W₂Ta₃ intermetallic (space group Fmmm), -3% uniaxial strain along [100] | rev-vdW-DF2 | theoretical Eg: 0.00 eV
Hf₄NiGa₅ intermetallic (space group P4/m) | PBE | atomic volume: 17.4 Å³ per atom